Calculated properties

At the revPBE level, monoclinic ZrMoO5 [Pm, no. 6] (+0.5% biaxial strain parallel to (010)) shows a harmonic mean of the directional hole effective masses of 1.943 m₀, an energy difference ΔE with respect to the unstrained lattice of 0.575 meV per atom and a mean biaxial stress (tension positive) of 1.285 GPa.
According to PBEsol, tetragonal KCuO [I4/mmm, no. 139] (remark: doubtful) has a harmonic mean of the directional hole effective masses of 4.148 m₀.
At the RPBE level, tetragonal SrAl2TiO6 [I-42m, no. 121] shows a harmonic mean of the directional hole effective masses of 1.111 m₀.
According to PBEsol, monoclinic In2GeSiO7 [Cm, no. 8] (-2% biaxial strain parallel to (001)) has a harmonic mean of the directional hole effective masses of 1.776 m₀, an energy difference ΔE with respect to the unstrained lattice of 5.593 meV per atom and a mean biaxial stress (tension positive) of -3.597 GPa.
According to PBE, monoclinic LuScTa2O8 [P2, no. 3] (under uniaxial strain of +1.5% in the [001] direction) has a harmonic mean of the directional hole effective masses of 2.362 m₀, an energy difference ΔE with respect to the unstrained lattice of 1.630 meV per atom and a σ (uniaxial, tension positive) of 3.010 GPa.
According to LDA, Mg2Cd3Zn3O8 [P3m1] (+2.4% uniaxial strain along [0001], other dimensions held) has a harmonic mean of the directional hole effective masses of 0.625 m₀, an energy difference ΔE with respect to the unstrained lattice of 4.603 meV per atom and a σ (uniaxial, tension positive) of 4.726 GPa.
At the PBE level, rhombohedral ordered Y3Sc0.5In0.5N4 [R-3m, no. 166] shows a harmonic mean of the directional hole effective masses of 0.646 m₀.
According to PBEsol, orthorhombic CsAsCl4 [Cmmm, no. 65] (remark: doubtful) has a harmonic mean of the directional hole effective masses of 1.307 m₀.
At the r2SCAN level, Na3TlF6 [Fm-3m] (remark: doubtful) shows a harmonic mean of the directional hole effective masses of 8.070 m₀.
At the LDA level, Al4PAs3 [Amm2] (on the lattice of Ga4PAs3) shows a harmonic mean of the directional hole effective masses of 0.263 m₀.
At the r²SCAN+rVV10 level, cubic ordered Sr0.5Ca0.5Hf0.5Zr0.5O3 [F-43m, no. 216] (under 6 GPa) (remark: doubtful) shows a harmonic mean of the directional hole effective masses of 1.233 m₀.
At the rSCAN level, rhombohedral BaSiN2 [R3m, no. 160] shows a harmonic mean of the directional hole effective masses of 1.727 m₀.
At the rev-vdW-DF2 level, tetragonal CdSnO2 [P4mm, no. 99] (under 4.5 GPa) (remark: doubtful: the gap is so narrow that the bands may be inverted) shows a harmonic mean of the directional hole effective masses of 0.545 m₀.
According to PBEsol, SnGe3Si2N8 [Pm] (+2.4% uniaxial strain along [100]) (remark: doubtful) has a harmonic mean of the directional hole effective masses of 1.662 m₀.
At the GLLB-SC level, ferroelectric LiNbO3 [R3c, no. 161] (-3% biaxial strain parallel to (11-20)) (remark: doubtful) shows a harmonic mean of the directional hole effective masses of 2.731 m₀.
According to PBE+D3(BJ), trigonal ordered InSe0.75S0.25 [P3m1, no. 156] (under uniaxial strain of -0.5% in the [1-100] direction) has a harmonic mean of the directional hole effective masses of 0.144 m₀, an energy difference ΔE with respect to the unstrained lattice of 0.179 meV per atom and a σ (uniaxial, tension positive) of -0.286 GPa.
At the optB88-vdW level, hexagonal ZrSiC2 [P6_3mc, no. 186] (-1% biaxial strain parallel to (0001)) shows a harmonic mean of the directional hole effective masses of 0.653 m₀, an energy difference ΔE with respect to the unstrained lattice of 2.801 meV per atom and a mean biaxial stress (tension positive) of -3.255 GPa.
According to PBEsol, rhombohedral ordered Sc0.6In0.4N [R-3m, no. 166] (under 8 GPa) has a harmonic mean of the directional hole effective masses of 0.392 m₀.
According to PBEsol, rhombohedral ordered AlP0.4As0.6 [R3m, no. 160] has a harmonic mean of the directional hole effective masses of 0.306 m₀.
According to revPBE, tetragonal PbSnTi2O6 [P4/mmm, no. 123] (lattice fixed to that of PbSnZr2O6) has a harmonic mean of the directional hole effective masses of 0.683 m₀.
According to PBEsol, monoclinic Ge2SeSO6 [Pm, no. 6] (remark: doubtful) has a harmonic mean of the directional hole effective masses of 1.715 m₀.
At the PBE level, trigonal CsAu3O2 [P-3m1, no. 164] (-0.75% biaxial strain parallel to (10-10)) shows a harmonic mean of the directional hole effective masses of 0.626 m₀, an energy difference ΔE with respect to the unstrained lattice of 0.229 meV per atom and a mean biaxial stress (tension positive) of -0.080 GPa.
At the GFN1-xTB (tight binding) level, GeSi2 [P-3m1] (+1% biaxial strain in the (0001) plane) shows a harmonic mean of the directional hole effective masses of 0.303 m₀, an energy difference ΔE with respect to the unstrained lattice of 2.286 meV per atom and a mean biaxial stress (tension positive) of 1.587 GPa.
According to PBEsol, Ba3MgNb2O9 [P-3m1] (at 10 GPa) (remark: doubtful) has a harmonic mean of the directional hole effective masses of 1.176 m₀.
According to PBE, PbGeI4 [C2/m] has a harmonic mean of the directional hole effective masses of 0.703 m₀.
According to LDA, tetragonal SiWO5 [I4mm, no. 107] (remark: doubtful) has a harmonic mean of the directional hole effective masses of 1.373 m₀.
At the PBEsol level, monoclinic ordered Cd0.5Zn0.5WO4 [P2, no. 3] (+0.8% biaxial strain parallel to (100)) (remark: doubtful) shows a harmonic mean of the directional hole effective masses of 1.065 m₀.
According to mBJ, alpha-NaH2N [Fddd, no. 70] (under uniaxial strain of +1.5% in the [001] direction) (remark: doubtful) has a harmonic mean of the directional hole effective masses of 3.711 m₀.
At the MS2 level, LaYH6O6 [P-6] shows a harmonic mean of the directional hole effective masses of 1.059 m₀.
According to RPBE, cubic PbHfO3 [Pm-3m] (remark: doubtful) has a harmonic mean of the directional hole effective masses of 0.490 m₀.
At the GLLB-SC level, orthorhombic AlNbO4 [Imm2, no. 44] (+1% biaxial strain parallel to (001)) (remark: doubtful) shows a harmonic mean of the directional hole effective masses of 2.088 m₀.
At the revPBE+D3(BJ) level, orthorhombic GeF2 [Pnma, no. 62] (+1.5% biaxial strain parallel to (001)) (remark: doubtful) shows a harmonic mean of the directional hole effective masses of 5.284 m₀.